First-principles data

AcNi2Sn2 (P2_1/m, No. 11) / r²SCAN / shear modulus: 30 GPa / Young's modulus: 82 GPa
Nb3Sc2Si4 (Pnma, No. 62) / r²SCAN / formation energy: -0.87 eV/atom
CaCu5-type LaNi5 / GGA-PBE / density: 8.32 g/cm³ / energy above competing phases: -45 meV/atom / cohesive energy: 4.95 eV/atom / states at Fermi level: 0.84 per eV per atom [experiment: density = 8.3 g/cm³ (298 K, as-cast)]
Al6Cs4O11 (C2/m, No. 12) / r²SCAN / density: 4.08 g/cm³ / energy above competing phases: 151 meV/atom / cohesive energy: 5.39 eV/atom
Hf3IrPt2Sn3 (I-4m2) / GGA-PBE / density: 12.53 g/cm³ / energy above competing phases: 0 meV/atom / cohesive energy: 6.11 eV/atom / states at Fermi level: 0.73 per eV per atom
La2MgReO6 (P21/c) / r²SCAN / density: 7.69 g/cm³ / energy above competing phases: 59 meV/atom / cohesive energy: 6.41 eV/atom
Li6NpO6 (R-3m, No. 166) / r²SCAN (remark: the magnetic order is undecided) / largest atomic moment: 1.03 μB / magnetisation: 0.00 T / lead of parallel spins over the best other order: 0.0 meV per magnetic atom
Cl6MgRa2 (Fm-3m, No. 225) / r2SCAN+rVV10 / volume: 26.0 Å³/atom
AuCl (P2_1/m, No. 11) / r2SCAN+rVV10 / density: 7.98 g/cm³ / energy above competing phases: 41 meV/atom / cohesive energy: 2.84 eV/atom [experiment: AuCl (I41/amd): cohesive energy = 129.2 kcal/mol (298 K); AuCl (orthorhombic): density = 7.6 g/cm³ (298 K)]
AsLi3Se4 (I-42m, No. 121) / HSE / magnetic moment: 0.00 μB/atom
TlNbO4 (P2/c) / r2SCAN+rVV10 / bulk modulus: 153 GPa
Na4BiO4Cl (C2/m) / HSE06+D3 / volume: 14.1 Å³/atom
AgBiNa2 (Cmcm, No. 63) / r2SCAN+rVV10 / bulk modulus: 26 GPa
ISbSe (Pnma, No. 62) / r2SCAN+rVV10 / magnetic moment: 0.00 μB/atom
Cl6NaVW (P312, No. 149) / r2SCAN+U / volume: 26.1 Å³/atom
CoH5MnRb (Imma, No. 74) / r²SCAN / volume: 11.4 Å³/atom
C3O2Th7 (Immm, No. 71) / r²SCAN / bulk modulus: 86 GPa
Bi2Sn (R-3m, No. 166) / r²SCAN / formation energy: 0.05 eV/atom
B4CTi2V (P3m1, No. 156) / r²SCAN / bulk modulus: 267 GPa
AcNaSe2 (P6_3mc, No. 186) / an optimally tuned hybrid (PBE-based, with a spin-orbit correction) / computed excess of the least direct gap over the band gap, by the optimally tuned hybrid: 0.24 eV
LaOs2Si2 (I4/mmm) / GGA-PBE / bulk modulus: 135 GPa
C2KN3 (C2, No. 5) / r²SCAN / density: 1.57 g/cm³ / energy above competing phases: 137 meV/atom / cohesive energy: 5.19 eV/atom
Fe2O3 (Cmc2_1, No. 36) / HSE / band gap by HSE06: 4.15 eV [experiment: Fe2O3 (R-3c): band gap = 2.3 eV (approximate)]
FLiO2V (Cc, No. 9) / r2SCAN+rVV10 / largest atomic moment: 0.79 μB / magnetisation: 0.25 T / size of the spin polarisation at Fermi level: 100 % / lead of parallel spins over the best other order: 15 meV per magnetic atom
B2Ca2CoFe (P-4m2, No. 115) / r2SCAN+rVV10 / formation energy: -0.20 eV/atom
F5Fr2HgRb (Pmc2_1, No. 26) / r²SCAN / magnetic moment: 0.00 μB/atom
Rb3CoF6 (P21/c) / r2SCAN+U / volume: 18.3 Å³/atom
InS2Tl-II / r2SCANh / magnetic moment: 0.00 μB/atom
GeS2 (P4_2/nmc, No. 137) / r²SCAN / electronic permittivity by r2SCAN: 5.63
Ag2F7H (C2, No. 5) / r²SCAN / magnetic moment: 0.00 μB/atom
Li3MnN2 (I-42d, No. 122) / r²SCAN / largest atomic moment: 2.97 μB / magnetisation: 0.00 T / lead of parallel spins over the best other order: -68 meV per magnetic atom
C3Rh2U4 (P4/mmm, No. 123) / GGA-PBE / largest atomic moment: 1.65 μB / magnetisation: 0.00 T / size of the spin polarisation at Fermi level: 0.0 % / lead of parallel spins over the best other order: -3 meV per magnetic atom